* MgAl3PTe4 (space group P1): r2SCAN modulus of rigidity 22 GPa, Young's modulus 56 GPa
* Zr9C6As4 (space group R-3m): r2SCAN atomic volume 15.5 Å³ per atom